Calculated properties

Q: What does PBEsol give for monoclinic Sn7GaAg2Au2 in Cm (short dopant–dopant distance)?
A: The density of states within about 0.4 eV of the Fermi energy is 0.426 states/eV per atom.

Q: What does HSE06 give for tetragonal PtRhSr2N in P4/mmm?
A: The density of states within about 0.4 eV of the Fermi energy is 0.230 states/eV per atom, the shear modulus (VRH average) is 40.66 GPa, the E_Hill is 104.1 GPa, the elastic constant C11 is 117.3 GPa, the elastic constant C12 is 33.29 GPa and the elastic constant C13 is 32.71 GPa.

Q: What does r2SCAN give for a neutral Zr vacancy (site 3 of 3) in Zr5Cu3 in P4/mmm (32-atom cell)?
A: The density of states within about 0.4 eV of the Fermi energy is 0.956 states/eV per atom.

Task: estimate the PBEsol result for Vac(Rh)^{0} (next to 8 Rh and 4 Zn) in tetragonal ZnRh6Ir in P4/mmm (32-atom host supercell).
Answer: density of states within about 0.4 eV of the Fermi energy 1.101 states/eV per atom

Q: What does r2SCAN give for Vac(O)^{0} in trigonal CoIrSrO6 in P312 (27-atom host supercell)?
A: The density of states within about 0.4 eV of the Fermi energy is 0.556 states/eV per atom.

Q: What does LDA give for Br(Te) (3-fold site) in rhombohedral In3Te4 in R-3m (1 of 16 replaced) (remark: doubtful)?
A: The density of states within about 0.4 eV of the Fermi energy is 0.267 states/eV per atom.

Task: estimate the rMS-RPBEl result for Sn substituting for In (5-fold site) in In3GeO6 in Cmc21 (1 in 12).
Answer: density of states within about 0.4 eV of the Fermi energy 0.087 states/eV per atom

Q: What does HSE06 give for Ba2DySbO6 in Fm-3m?
A: The density of states within about 0.4 eV of the Fermi energy is 0.394 states/eV per atom, the spin polarisation in the vicinity of the Fermi level is -100 % and the maximum local spin moment is 4.939 Bohr magnetons.

Task: estimate the TPSS result for Ni(Ru) in cubic RuMn4Ta in F-43m (1 of 4 replaced) (remark: doubtful: the average over energy may be far from the value at the Fermi level itself, and can even change the other way).
Answer: density of states within about 0.4 eV of the Fermi energy 1.257 states/eV per atom

Task: estimate the LDA result for Mn(V) in tetragonal W2V in I4/mmm (1 of 9 replaced).
Answer: density of states within about 0.4 eV of the Fermi energy 0.491 states/eV per atom

Q: What does PBEsol give for Vac(Mg)^{0} in cubic MgBa3O in Pm-3m (40-atom host supercell)?
A: The density of states within about 0.4 eV of the Fermi energy is 0.929 states/eV per atom.

Task: estimate the HSE12s result for KTi3O6 in P21/m.
Answer: density of states within about 0.4 eV of the Fermi energy 0.080 states/eV per atom, spin polarisation in the vicinity of the Fermi level 96.77 % and maximum local spin moment 0.437 Bohr magnetons